crystal & space group & system & functional & remark & result \\
\hline
gaseous AlH3(C2H4) & - & name: (ethylene)trihydridoaluminium & ωB97M-V without VV10//ωB97X-D3(BJ) & not checked against measurements & orientationally averaged static electronic polarizability 8.91 Å3 \\
c-Si & - & substitutional Al dopant paired with Co in an interstitial position, charge 0, spin 1, about C3v symmetry, nucleus: Si with 4 Si at 2.35 to 2.36 Å, 4.48 Å from the atom with the most spin, mean of 6 alike & HSE06 & the isotropic part lacks core polarization & smallest-magnitude principal value of the ²⁹Si hyperfine tensor -4.13 MHz; ²⁹Si A-tensor principal component of second-largest magnitude -4.34 MHz; largest-magnitude principal value of the ²⁹Si hyperfine tensor -5.64 MHz \\
free-standing ZrO2 slab (parent phase: antipolar orthorhombic Pbca, orientation: (011), cation layers: 7) & - & indexed on a 10.1 × 5.3 × 5.1 Å cell, bare & r2SCAN+rVV10 & the same calculation in HSE06 missed its lab check; the k-mesh can miss a band edge & ionization energy from the bulk VBM averaged over both surfaces 6.87 eV \\
N on O's site in amorphous In-Zn oxide (In:Zn = 1:5) & - & at an O site originally bonded to Zn at 1.94 Å, Zn at 1.94 Å, Zn at 2.03 Å, Zn at 2.14 Å & r2SCAN & a learned potential made the glass; not checked against measurements, and a related check on crystals missed; one site in one model; in a larger cell the conduction band may take its electrons & reaction energy for filling the oxygen vacancy with ½N2 (charge state 0 → -1, Fermi level at the CBM, negative if favorable) 1.23 eV; reaction energy for filling the oxygen vacancy with ½N2 (charge state +2 → -1, Fermi level at the CBM, negative if favorable) 2.32 eV \\
Nb5GaSn2 & I4/mcm & r2SCAN structure & PBEsol & - & ⟨v_F⟩ 3.36 ×10⁵ m/s \\
gaseous CH2FCN & - & name: fluoroacetonitrile & ωB97X-D3(BJ) & - & d(C-F) 1.377 Å; d(C-H) 1.093 Å; separation between the carbon atoms 1.472 Å; d(C-N) 1.147 Å \\
cleavage of the Ge–Si bond by aqueous F⁻ in the GeHF2-SiH3 cluster model of SiGe & - & 3 further explicit waters, etchant at 1 mol/L, associative path & DLPNO-CCSD(T)/CBS//B3LYP-D4 plus ωB97M-V/SMD solvation & this method missed its lab check & G(reactant complex) − G(separated reactants) at 25 °C 44.5 kJ mol⁻¹; Gibbs free energy of the first intermediate (adduct) relative to the separated reactants at 25 °C 17.2 kJ mol⁻¹; ΔG(separated reactants → transition state 2) for forming the Ge–O bond at 25 °C 80.1 kJ mol⁻¹; free energy of intermediate 2 (an adduct) with respect to the isolated reactants at 25 °C 79.3 kJ mol⁻¹; Gibbs free energy of TS3 (Ge-Si bond cleavage) relative to the separated reactants at 25 °C 168.2 kJ mol⁻¹; INT3 free energy at 25 °C referenced to infinitely separated reactants (after bond scission, with a new group on the reaction center) 148.4 kJ mol⁻¹ \\
regular C-C bond with added F near the interface of SiO2 on the polar faces of 4H-SiC (model 4) & - & 1.1 Å into the 4H-SiC from interface 1, the Si face, (0001), of 4H-SiC against SiO2 & HSE06 & one site in one model; the defect moves or rebonds away from this site; the passivant doesn't stay bonded at the defect; not checked against measurements & binding energy (positive if bound) relative to interstitial F 7.2 Å into the 4H-SiC (Fermi level at the VBM of 4H-SiC) 3.07 eV \\
amorphous Ta2O5 surface with an OH density of 4.7 nm⁻² & - & inhibitor layer of aniline (bound by aniline + OH* → C6H6N* + H2O), 1.27 nm² cell & ωB97M-V//r2SCAN+rVV10 & r2SCAN+rVV10 missed its lab check on layers' densities and losses; one patch of a glass that a learned potential made; the full layer is unfavourable at 200 °C and 100 Pa; the slab has a lower form & maximum coverage before sites run out or added molecules gain over 0.5 eV less than the first 3.9 molecules per nm² \\
aqueous-phase oxidation of SiHF2-GeH3 (a model cluster for SiGe) with H2O2 at the Si-Ge bond & - & 3 further explicit waters, etchant at 1 mol/L, multistep oxidation & PBE0-D3(BJ)/SMD//B3LYP-D4 & this method missed its lab check & G(reactant complex) − G(separated reactants) at 25 °C 29.1 kJ mol⁻¹; free energy of TS1 (Si–O formation with H transfer) relative to the isolated reactants at 25 °C 30.4 kJ mol⁻¹; ΔG(separated reactants → intermediate adduct) at 25 °C 29.0 kJ mol⁻¹; G(TS2) − G(separated reactants) at 25 °C (TS2: Ge–O formation, Si–Ge and O–O cleavage, H transfer) 47.5 kJ mol⁻¹; free energy of the product complex with respect to the isolated reactants at 25 °C -433.7 kJ mol⁻¹ \\
1H-TaS2 monolayer, free-standing, with one top-side S point vacancy and one Rh atom & - & at the transition state for passing through & rev-vdW-DF2 & - & z coordinate relative to the sheet's mid-plane 0.10 Å; net atomic charge of Rh from Bader analysis -0.18 e; Rh magnetic moment (Hirshfeld) 0.00 μB; M_tot 0 μB; minimum Rh–S separation 2.31 Å; minimum Rh–Ta separation 2.56 Å \\
Te adatom on free-standing monolayer 2H-MoS2 & - & - & dielectric-dependent range-separated hybrid r2SCAN & - & stable charge state at midgap Fermi level 0.00 e; highest stable charge state 1 e; minimum stable defect charge q_min 0.00 e \\
gas-phase ion-pair formation e⁻ + SbCl2(SMe) → SbCl(SMe)⁺ + Cl⁻ + e⁻ & - & - & r2SCAN-D4//ωB97X-D3(BJ) & not checked against measurements & reaction threshold energy from thermochemistry at 0 K 7.25 eV \\
gaseous N2H & - & name: diazenyl radical & ωB97M-V without VV10//ωB97X-D3(BJ) & not checked against measurements & orientationally averaged static electronic polarizability 2.50 Å3 \\
otherwise H-passivated Ge(001)-2×1 surface & - & reaction SiH3* + H* → SiH2* + H2(g) (elimination from an adsorbed fragment; the group's H leaves with the other site's H) at neighbouring atoms of two dimers in one row (Ge-SiH3 and Ge-H), 2.56 nm² cell & RPBE//r2SCAN+rVV10 & not checked against measurements; the path's product lies well above the lowest & reaction energy to the separated products 1.84 eV; surface reaction energy excluding product desorption 1.90 eV; energy needed to release the adsorbed product into the gas phase -0.06 eV \\
ZB InP & - & P self-interstitial, in its lowest form at each charge & HSE06 & - & lowest principal elastic dipole moment at charge +1 and E_F = E_v (positive sign: defect expands the lattice) 3.6 eV; elastic dipole tensor, middle principal component, q = +1, E_F at VBM, positive if the defect expands the lattice 9.0 eV; most positive principal value of the elastic dipole tensor for charge state +1, Fermi level pinned at the VBM (positive for an expansive defect) 16.7 eV \\
cubic GaAs & - & P in an interstitial position, charge +1, no free-carrier scattering, 1e20 defects/cm³ & r2SCAN + T-matrix and Boltzmann transport & this method missed its lab check on dopants that give free carriers; the defect's scattering is probably a little low & phonon thermal conductivity at 300 K including only the defect's force-constant perturbation and not its mass 17.3 W m-1 K-1 \\
H_i in low-density a-InGaZnO4 (ρ = 5.53 g/cm³) & - & 168-atom sample no. 7, Fermi level at the conduction band minimum, against ½H2 & HSE06 & a learned potential made the glass; not checked against measurements; includes a lasting rearrangement of the glass & formation energy of a hydroxyl with two nearby trapped electrons at the most stable site in charge state -1 -0.51 eV \\
freestanding HfO2 membrane with (100) faces and 8 cation layers, derived from the tetragonal P42/nmc polymorph & - & indexed on a 3.6 × 3.6 × 5.2 Å cell, with 1 NH3 taken up on each face per 37 Å² cell & one-shot HSE06 on r2SCAN+rVV10 orbitals and geometries & not checked against measurements; it may have no barrier to the lower form; rough, as the bare film leaves this phase; only metastable & reaction energy per NH3 taken up by the bare film (negative if exothermic) -0.568 eV \\
amorphous In-Zn oxide (In:Zn = 1:1) & - & O atom (neighbours Zn at 2.06 Å (which has 4 O), Zn at 2.15 Å (5 O), In at 2.18 Å (6 O), In at 2.28 Å (5 O); 2.84 Å from the defect) at an O vacancy (charge +1; the missing O was bonded to 2 In and 1 Zn; nearest metals In at 1.9 Å, In at 2.0 Å, Zn at 2.1 Å, Zn at 3.4 Å and Zn at 3.4 Å) & HSE06 on r2SCAN geometries & a learned potential made the glass; it may ionize in a larger cell; this form is never the stable one in HSE06 & s-projected atomic spin population (PAW sphere) 0.009 electrons; p-orbital spin population in the atom's PAW sphere 0.065 electrons \\
atomic N adsorbed on bare wurtzite ZnO(10-10) & - & coverage 0.75 per nm² & r2SCAN+rVV10 & a bond of the surface opens & net Bader charge of the adsorbate -0.61 e; adsorption-induced vacuum level shift 0.04 eV; adsorbate magnetic moment, Hirshfeld spin analysis, magnitude 0.37 μB \\
wurtzite AlN alloyed with Gd at 41.7% of the cation sites & - & stress-free, one quasi-random Al28Gd20N48 cell & r2SCAN+rVV10 & this method missed its lab check & kt² 12.0 % \\
clean W(110) & - & HfCl4 adsorbed on a full inhibitor layer of (dimethylamino)dimethyl(octyl)silane (bound by SiMe2(nOct)(NMe2) → SiC11H26N* + CH3*; 1.3 per nm²), 1.48 nm² cell, gas at 10 Pa & transition-state theory on rev-vdW-DF2//r2SCAN+rVV10 & not checked against measurements; it binds more strongly between the inhibitors; rates may be too high at low temperature; with estimated vibrations & log10 of the equilibrium fractional coverage by the intact molecule at 250 °C, ignoring reactions -8.9 \\
thermal ALD growth of RuSi by alternating exposure of Ru/Si-terminated CsCl-type RuSi(110) to Ru(CO)5 and then SiH3N(CH3)2 & - & doses: 10 Pa for 2 s then 100 Pa for 10 s, with 5 s purges & a mean-field microkinetic model on r2SCAN+rVV10//rev-vdW-DF2 (worse than guessing on published processes) & this model missed its lab check; growth from the precursor alone may be false; the model has no sink for the precursor's carbon, so any that stays limits growth; saturation is unsure, as dense layers rebuild the surface; unlimited, CVD-like growth from an endless supply of gas, off the film's composition, with solid C favoured & net Ru GPC at 200 °C 17 atoms/nm²; net Si GPC at 200 °C 8.3 atoms/nm²; net Ru GPC at 300 °C 4200 atoms/nm²; net Si GPC at 300 °C 980 atoms/nm²; net Ru GPC at 400 °C 120000 atoms/nm²; net Si GPC at 400 °C 24000 atoms/nm² \\
N in place of O at the 180° domain wall on (100) in tetragonal PbTiO3 & - & with a and b clamped to SrTiO3, charge -1, defect at (0.5, 0, 0.5) of the non-polar parent's cell, one defect per 65 Å² of wall, wall moving held flat & r2SCAN on r2SCAN+rVV10 geometries & not checked against measurements & clean-wall barrier for an equal wall area 0.331 eV \\
NF3 on 2×1-reconstructed Si0.5Ge0.5(100) with both atoms of each dimer capped by one Cl & - & coverage 0.82 per nm², intact & RPBE-D3//r2SCAN+rVV10 & not checked against measurements; one random arrangement of the alloy; at best metastable, as a reacted form is lower in r2SCAN+rVV10 & electronic adsorption energy ΔE_ads, exothermic negative -0.08 eV \\
MoBr2(CO)⁻ + CO⁺ ion-pair channel of gas-phase MoBr2(CO)2 under electron impact & - & - & r2SCAN-D4//ωB97X-D3(BJ) & not checked against measurements & reaction threshold energy from thermochemistry at 0 K 13.40 eV \\
the aqueous cleavage of the Si-N bond of Si(OH)3-N(SiH3)2 (a cluster model of silicon nitride) by NH2OH (by its O) & - & 3 further explicit waters, etchant at 1 mol/L, associative path & PBE0-D3(BJ)/SMD//B3LYP-D4 & this method missed its lab check; ωB97M-V's Si-N barriers are far below those from measured etch rates & Gibbs energy of activation at 25 °C taken as the largest increase from the reactants or any preceding minimum 76.4 kJ mol⁻¹; log10 of the reaction rate per bond in 1/s from the Eyring equation at 25 °C with 1 M etchant -0.6 \\
monoclinic Ga2O3 & - & Mn replacing Ga, in its lowest form at each charge & DD-r2SCAN & not checked against measurements & relaxation volume in charge state 0 1.4 Å3 \\
wurtzite GaN alloyed with Sc at 41.7% of the cation sites & - & (0001) film at 0% biaxial strain, one quasi-random Ga28Sc20N48 cell, single domain & PBEsol & not checked against measurements & C11 262 GPa; C12 138 GPa; C13 124 GPa; C33 191 GPa; C44 71 GPa \\
hydroxylated anatase TiO2(001) with 4.7 terminal OH/nm² & - & reaction O-Ti(OiPr)3* + H2O → O-Ti(OH)(OiPr)2* + iPrOH (co-reactant's ligand exchange; following O-H* + Ti(OiPr)4 → O-Ti(OiPr)3* + iPrOH; the grafted Ti is bonded to one O and one OH of the surface), 1.28 nm² cell & ωB97M-V//r2SCAN+rVV10 & r2SCAN+rVV10 missed its lab check on barriers; a higher saddle may lie on the way; a lower path may exist; other bonds change too; the saddle covers only a later part of the step & activation energy with respect to the adsorbed reactant 0.54 eV; apparent barrier referenced to separated reactants -0.03 eV; reverse activation barrier measured from the adsorbed final state 0.08 eV; energetic span δE, max(E_j − E_i) with state j after state i, desorption included 0.95 eV \\
gas-phase reaction TiEt(NMe2)3 → TiH(NMe2)3 + C2H4 & - & - & transition-state theory on PBE0-D3(BJ) & not checked against measurements & log10 of the high-pressure-limit rate constant in s⁻¹ at 200 °C -5.3; log10 of the high-pressure-limit rate constant in s⁻¹ at 300 °C -2.1; log10 of the high-pressure-limit rate constant in s⁻¹ at 400 °C 0.1 \\